Computed values

* gas-phase dissociative electron attachment e⁻ + PdCpF → PdCp⁻ (rearranged) + F: PBE0-D3(BJ)//ωB97X-D3(BJ) (remark: not checked against measurements; a ground state's spin is unsure) thermodynamic threshold (T = 0 K) 2.43 eV
* dissociative electron ionisation of an isolated CF3CF2CHF2 molecule giving neutral CF3CF2CHF, F⁺ and 2 outgoing electrons, parent molecule: 1,1,1,2,2,3,3-heptafluoropropane: ωB97M-V//ωB97X-D3(BJ) thermodynamic threshold (T = 0 K) 22.42 eV
* the gas-phase ion-pair formation e⁻ + Ti(OMe)4(OH2) → Ti(OMe)3(OH2)⁺ + OCH3⁻ + e⁻: B2GP-PLYP-D3(BJ)//ωB97X-D3(BJ) (remark: not checked against measurements) thermodynamic threshold (T = 0 K) 7.63 eV
* the gas-phase dissociative ionization e⁻ + AlH2(OMe) → AlH(OMe)⁺ + H + 2 e⁻: B2GP-PLYP-D3(BJ)//ωB97X-D3(BJ) (remark: not checked against measurements) thermodynamic threshold (T = 0 K) 10.28 eV
* the gas-phase ion-pair formation e⁻ + WCp2H → WCp2⁺ + H⁻ + e⁻: ωB97M-V//ωB97X-D3(BJ) (remark: not checked against measurements) thermodynamic threshold (T = 0 K) 7.95 eV
* gas-phase dissociative electron attachment e⁻ + 1,4-C6H4(NH2)2 → C6H7N2⁻ (SMILES [NH]c1ccc(N)cc1) + H, parent molecule: 1,4-diaminobenzene: PBE0-D3(BJ)//ωB97X-D3(BJ) (remark: not checked against measurements) thermodynamic threshold (T = 0 K) 2.47 eV
* gas-phase dissociative electron attachment e⁻ + InMe3(NCMe) → InMe2(NCMe) + CH3⁻, NCMe: acetonitrile: B2GP-PLYP-D3(BJ)//ωB97X-D3(BJ) (remark: not checked against measurements) thermodynamic threshold (T = 0 K) 2.80 eV
* gas-phase dissociative ionization e⁻ + GeCl2(OtBu) → GeCl(OtBu)⁺ + Cl + 2 e⁻: PBE0-D3(BJ)//ωB97X-D3(BJ) (remark: not checked against measurements) thermodynamic threshold (T = 0 K) 11.07 eV
* the gas-phase dissociative electron attachment e⁻ + ReO3Br → ReO2Br + O⁻: CCSD(T)//ωB97X-D3(BJ) (remark: not checked against measurements; some of this molecule's thresholds have a large triples correction) thermodynamic threshold (T = 0 K) 4.53 eV
* gas-phase dissociative ionization e⁻ + SiH2(py) → SiH(py)⁺ + H + 2 e⁻, py: pyridine: r²SCAN-D4//ωB97X-D3(BJ) (remark: not checked against measurements) thermodynamic threshold (T = 0 K) 9.17 eV
* gas-phase dissociative ionization e⁻ + InMeF2 → InMeF⁺ + F + 2 e⁻: PBE0-D3(BJ)//ωB97X-D3(BJ) (remark: not checked against measurements) thermodynamic threshold (T = 0 K) 11.79 eV
* gas-phase ion-pair formation e⁻ + LuMe3 → LuMe2⁺ + CH3⁻ + e⁻: CCSD(T)//ωB97X-D3(BJ) (remark: not checked against measurements) thermodynamic threshold (T = 0 K) 8.70 eV
* dissociative ionization of gas-phase IrHF2 by electron impact to give IrHF⁺ + F + 2e⁻: CCSD(T)//ωB97X-D3(BJ) (remark: not checked against measurements) thermodynamic threshold (T = 0 K) 14.16 eV
* gas-phase dissociative ionization e⁻ + ScCl2(OEt) → ScCl(OEt) + Cl⁺ + 2 e⁻: CCSD(T)//ωB97X-D3(BJ) (remark: not checked against measurements) thermodynamic threshold (T = 0 K) 18.22 eV
* gas-phase ion-pair formation e⁻ + ZnMe(OSiMe3) → Zn(OSiMe3)⁺ (rearranged) + CH3⁻ + e⁻: PBE0-D3(BJ)//ωB97X-D3(BJ) (remark: not checked against measurements) thermodynamic threshold (T = 0 K) 9.35 eV
* gas-phase IrCl(PF3)⁺ production via e⁻ + IrCl(PF3)2 → IrCl(PF3)⁺ + PF3 + 2e⁻: B2GP-PLYP-D3(BJ)//ωB97X-D3(BJ) (remark: not checked against measurements) thermodynamic threshold (T = 0 K) 11.70 eV
* gas-phase dissociative ionization e⁻ + TiCl3(NEtMe) → TiCl2(NEtMe)⁺ (rearranged) + Cl + 2 e⁻: PBE0-D3(BJ)//ωB97X-D3(BJ) (remark: not checked against measurements) thermodynamic threshold (T = 0 K) 11.41 eV
* gas-phase DEA reaction SeO2Br2 + e⁻ → SeOBr2⁻ + O: B2GP-PLYP-D3(BJ)//ωB97X-D3(BJ) (remark: not checked against measurements) thermodynamic threshold (T = 0 K) -0.72 eV
* gas-phase dissociative ionization e⁻ + Ru(CO)4(CNMe) → Ru(CO)3(CNMe)⁺ + CO + 2 e⁻, CNMe: methyl isocyanide: PBE0-D3(BJ)//ωB97X-D3(BJ) (remark: not checked against measurements) thermodynamic threshold (T = 0 K) 8.11 eV
* gas-phase DEA reaction SiFClBrI + e⁻ → SiClBrI⁻ + F: B2GP-PLYP-D3(BJ)//ωB97X-D3(BJ) (remark: not checked against measurements) thermodynamic threshold (T = 0 K) 3.25 eV
* the gas-phase dissociative electron attachment e⁻ + AlMe(O2CH) → AlMe + O2CH⁻: CCSD(T)//ωB97X-D3(BJ) (remark: not checked against measurements) thermodynamic threshold (T = 0 K) 0.72 eV
* gas-phase dissociative ionization e⁻ + Sn(iPr)(NMe2) → Sn(NMe2)⁺ + iPr + 2 e⁻: PBE0-D3(BJ)//ωB97X-D3(BJ) (remark: not checked against measurements) thermodynamic threshold (T = 0 K) 8.30 eV
* gas-phase ion-pair formation e⁻ + GeMe(OMe) → Ge(OMe)⁺ + CH3⁻ + e⁻: CCSD(T)//ωB97X-D3(BJ) (remark: not checked against measurements) thermodynamic threshold (T = 0 K) 9.21 eV
* gas-phase dissociative ionization e⁻ + NbO(OMe)2 → NbO(OMe) + OCH3⁺ (rearranged) + 2 e⁻: ωB97M-V//ωB97X-D3(BJ) (remark: not checked against measurements) thermodynamic threshold (T = 0 K) 12.02 eV
* the gas-phase dissociative ionization e⁻ + AsH(NHMe)2 → As(NHMe)2⁺ + H + 2 e⁻: r²SCAN-D4//ωB97X-D3(BJ) (remark: not checked against measurements) thermodynamic threshold (T = 0 K) 8.70 eV
* gas-phase DEA reaction LaF3 + e⁻ → LaF2⁻ + F: CCSD(T)//ωB97X-D3(BJ) (remark: not checked against measurements) thermodynamic threshold (T = 0 K) 5.57 eV
* the gas-phase dissociative ionization e⁻ + Ge(OAc)2 → Ge(OAc) + OAc⁺ (rearranged) + 2 e⁻: r²SCAN-D4//ωB97X-D3(BJ) (remark: not checked against measurements) thermodynamic threshold (T = 0 K) 11.87 eV
* gas-phase dissociative ionization e⁻ + GaMe2(SiH3) → GaMe2 + SiH3⁺ + 2 e⁻: ωB97M-V//ωB97X-D3(BJ) (remark: not checked against measurements) thermodynamic threshold (T = 0 K) 10.94 eV
* gas-phase dissociative ionization e⁻ + GaMe(SMe) → Ga(SMe) + CH3⁺ + 2 e⁻: CCSD(T)//ωB97X-D3(BJ) (remark: not checked against measurements) thermodynamic threshold (T = 0 K) 10.97 eV
* ion-pair production in the gas phase (e + LaFCl2 → LaCl2⁺ + F⁻ + e): ωB97M-V//ωB97X-D3(BJ) (remark: not checked against measurements) thermodynamic threshold (T = 0 K) 9.40 eV
* the gas-phase dissociative ionization e⁻ + WCl5(NEtMe) → WCl4(NEtMe) + Cl⁺ + 2 e⁻: PBE0-D3(BJ)//ωB97X-D3(BJ) (remark: not checked against measurements) thermodynamic threshold (T = 0 K) 15.23 eV
* gas-phase dissociative attachment (e + RuF(OH) → OH⁻ + RuF): r²SCAN-D4//ωB97X-D3(BJ) (remark: not checked against measurements) thermodynamic threshold (T = 0 K) 2.66 eV